Simulation summary

## anatase TiO2 (I41/amd), Ni on Ti's site, charge -2, spin 1, about D2d symmetry, nucleus: Ti with 6 O at 1.83 to 2.00 Å, 3.74 Å from the atom with the most spin, mean of 4 alike
HSE06 results
remark: not checked against measurements
⁴⁷Ti quadrupolar coupling constant: -22.1 MHz
η_EFG: 0.27

## ferroelectric orthorhombic hafnium dioxide, substitutional titanium impurity at the hafnium site, charge +1, spin 1/2, about C1 symmetry, nucleus: Ti with 7 O at 1.89 to 2.26 Å, part of the defect, 2.14 Å from the atom with the most spin
HSE06 results
remark: not checked against measurements; a lower, rearranged state exists; the electron may be partly the host's own
⁴⁷Ti quadrupolar coupling constant: 30.5 MHz
η_EFG: 0.79

## wurtzite aluminium nitride (P63mc), complex formed by interstitial hydrogen and a substitutional titanium impurity at the aluminum site, charge -1, spin 1/2, about Cs symmetry, nucleus: Ti with 1 H at 1.73 Å and 4 N at 1.99 to 2.13 Å, part of the defect and with the most spin
HSE06 results
remark: not checked against measurements
⁴⁷Ti quadrupolar coupling constant: -58.0 MHz
η_EFG: 0.13